HSE06 on r²SCAN geometries predicts that a Zn atom (bonded to 4 O at 1.89 to 2.09 Å) in a-InGaZnO4 obtained at a quenching rate of 270 K ps⁻¹ (pristine, quenched model 1) (remark: such values missed their lab check; a learned potential made the glass) has a ⁶⁷Zn quadrupole coupling constant (C_Q) of -27.6 MHz.